Computed values

gas-phase dissociation CoCl2(SMe2) → CoCl2 + Me2S by PBE0-D3(BJ)//ωB97X-D3(BJ) (remark: not checked against measurements) => bond dissociation energy at 0 K 1.06 eV
HCOO/Rh(111) by optB88-vdW//rev-vdW-DF2 (remark: the same calculation in rev-vdW-DF2 missed its lab check) => E_f [H2O(g)/CH4(g)/H2(g) reference] 0.98 eV
two H sitting in one O vacancy of amorphous InGaZnO4, Fermi level at Ec, μ referenced to ½E[O2] and ½E[H2] by HISS (remark: a learned potential made the glass; not checked against measurements) => standard deviation of the site-dependent formation energy for the charge state q = +2 0.44 eV
elementary step BHOC(CH3)(CHC(CH3)(O))(ads) → acac(ads) + BH(ads) on the Ni(111) surface, acac: acetylacetonate by harmonic transition-state theory on RPBE//rev-vdW-DF2 => log10 of the forward rate constant in s⁻¹ at 200 °C 0.6, log10 of the forward rate constant in s⁻¹ at 300 °C 2.9, log10 of the forward rate constant in s⁻¹ at 400 °C 4.5, log10 of the backward rate constant in site⁻¹ s⁻¹ at 300 °C and unit coverages 7.5
clean TiN(100), surface Ti atom (bonded to 5 N, and to O of the adsorbate; 0.3 Å above the adsorbate-free surface's top heavy atom; one of 3 alike) beside the adsorbed product of the step RuO4 → RuO3* + O*, 0.86 nm⁻² coverage by r2SCAN ΔSCF on r2SCAN+rVV10 geometries (remark: its lab check passed, but had no case like this; may be in another magnetic state; its calibration, in a metal, may not carry over; the product may have lower forms; may include a change of magnetic state) => Ti 2p3/2 core-level binding energy relative to EF (calibrated against one experimental peak) 454.91 eV
the reaction SiBrN(CH3)2* → N(CH3)2* + SiBr* on Si-terminated TiSi(210) (axes b < c < a) by r2SCAN+rVV10//rev-vdW-DF2 (remark: the same calculation in rev-vdW-DF2 missed its lab check) => activation barrier relative to the adsorbed reactant 1.09 eV
electron-impact cracking of GeCl2(OH) gas to GeCl2⁺ + OH + 2e⁻ by B2GP-PLYP-D3(BJ)//ωB97X-D3(BJ) (remark: not checked against measurements) => thermochemical threshold at 0 K 12.29 eV
amorphous Si3N4 film surface with NH2 and NH site densities of 4.3 and 4.3 nm⁻², respectively, reaction N-H* + Hf(NEtMe)4 → N-Hf(NEtMe)3* + HNEtMe (Hf(NEtMe)4 = tetrakis(ethylmethylamido)hafnium), lateral cell area: 2.33 nm² by r2SCAN+rVV10 (remark: one patch of a glass that a learned potential made; the slab has a lower form) => partial charge of the reacting H atom at the transition state from Bader analysis 0.47 e, partial charge of the reacting Hf atom at the transition state from Bader analysis 2.44 e
CH3C(CH2)CH3 on the mixed aluminum/rhodium-terminated RhAl (110) surface by detailed balance with unit sticking on r2SCAN+rVV10//rev-vdW-DF2 (remark: the same calculation in rev-vdW-DF2 missed its lab check on binding energies) => log10 k_des(200 °C) in s⁻¹ 6.3, log10 k_des(300 °C) in s⁻¹ 8.1, log10 k_des(400 °C) in s⁻¹ 9.4
dipolar dissociation (DD) channel e⁻ + SiHClBr → H⁻ + [SiClBr]⁺ + e⁻ (gas phase) by r2SCAN-D4//ωB97X-D3(BJ) (remark: not checked against measurements) => thermochemical threshold at 0 K 10.69 eV
amorphous In-Zn oxide (In:Zn = 5:1), O atom (bonded to 3 In; 1.34 Å from the defect) at interstitial H (charge -1; as a hydroxyl; nearest metals In at 2.7 Å, In at 2.8 Å, In at 2.8 Å, In at 2.8 Å and In at 2.9 Å) by LAK on r2SCAN geometries (remark: such values missed their lab check; a learned potential made the glass; metals trap two of the electrons, and in HSE06 such forms are almost never as stable as charge +1; includes a lasting rearrangement of the glass; the sign means little, as η is near 1) => C_Q (e²qQ/h) of ¹⁷O -1.22 MHz
aqueous cleavage of the Si-N bond of Si(OH)2-NH in the ring Si(OH)2NH(SiH2NH)3 (a cluster model of silicon nitride) by F⁻, with 3 extra explicit water molecules and 1 M etchant, via an associative route by PBE0-D3(BJ)/SMD//B3LYP-D4 (remark: this method missed its lab check) => complexation free energy at 25 °C (reactant complex minus separated reactants) 17.3 kJ mol⁻¹, Gibbs free energy of the first transition state (Si-F bond formation) relative to the separated reactants at 25 °C 44.9 kJ mol⁻¹, G(first intermediate, adduct) − G(separated reactants) at 25 °C 35.3 kJ mol⁻¹, TS2 free energy referenced to the free reactants (H-transfer step, T = 25 °C) 76.2 kJ mol⁻¹, second-intermediate free energy referenced to the free reactants (adduct, 25 °C) 75.4 kJ mol⁻¹, Int3 adduct free energy vs. free reactants (25 °C) 71.4 kJ mol⁻¹
methylated amorphous SiO2 with 2.8 × 10¹⁴ Si-CH3/cm² and 1.4 × 10¹⁴ OH/cm² (SiOCH model), reaction O-H* + PCl3 → O-PCl2* + HCl, 1.45 nm² periodic slab, gas held at 10 Pa by transition-state theory on HSE06-D3(BJ)//r2SCAN+rVV10 (remark: r2SCAN+rVV10 missed its lab check on sticking probabilities; one patch of a glass that a learned potential made; the slab may have a lower form) => log10(r_net / s⁻¹) per site at 150 °C, competing reactions neglected -12.1, log10(r_net / s⁻¹) per site at 250 °C, competing reactions neglected -9.9, log10(r_net / s⁻¹) per site at 350 °C, competing reactions neglected -8.4, log10(r_net / s⁻¹) per site at 450 °C, competing reactions neglected -7.2
4H-silicon carbide, Mg_{Si}, substitutional site 2a, coordination number 4 with C ligands, mean bond length at the site 1.88 Å by DD-RSH-CAM (remark: a lower state may be missing) => minimum stable charge state -2 e
Al3 Ru2 (I4/mmm), off-center substitutional F at the Ru site by r2SCAN (remark: not checked against measurements) => formation energy relative to the most stable F site in the extreme Ru-rich limit, where a native defect has zero formation energy 0.09 eV, formation energy relative to the most stable F site in the extreme Al-rich limit, where a native defect has zero formation energy 0.00 eV, formation energy above that of the most favorable F site, for chemical potentials at the middle of their allowed range 0.00 eV
gaseous MoMe(CO)3, name: tricarbonyl(methyl)molybdenum by ωB97X-D3(BJ) => net Hirshfeld charge on the Mo atom 0.47 e, q_Hirshfeld(CH₃) -0.17 e, stockholder (Hirshfeld) charge on each carbon monoxide ligand -0.10 e, Hirshfeld Nα − Nβ for the Mo atom 0.40, spin population on the CH₃ ligand from Hirshfeld analysis 0.16, Hirshfeld spin population ρs of each carbonyl 0.15